DFT results

r2SCAN+rVV10 predicts that pyrite-type SiN2 has a computed direct band gap of 6.465 eV.
HSE06+D3 predicts that AuCl3 (space group P21/c) (+1% biaxial strain in the (001) plane) has a computed direct band gap of 2.723 eV.
rSCAN gives rhombohedral BiCaBaBr (space group R-3m) (ε = -4.5% along [1-100], all other strain components zero) a computed direct band gap of 2.143 eV.
r2SCAN meta-GGA gives monoclinic Au2AgCsSe2 (space group C2/m) ((001) in-plane biaxial strain of +0.8%) a computed direct band gap of 2.137 eV.